[optB88-vdW on rev-vdW-DF2 geometries] Ag(111) (clean surface), ordered monolayer of the phosphonic acid C6H6F9O3P (R-PO(OH)2 → RPO3H* + ½ H2, R = 1H,1H,2H,2H-perfluorohexyl) (remark: not checked against measurements; a small difference, which magnifies errors): incremental reaction energy per added molecule (2.32 → 2.78 nm⁻², negative if exothermic) = -1.9 eV, incremental reaction energy per added molecule (2.78 → 3.47 nm⁻², negative if exothermic) = -2.0 eV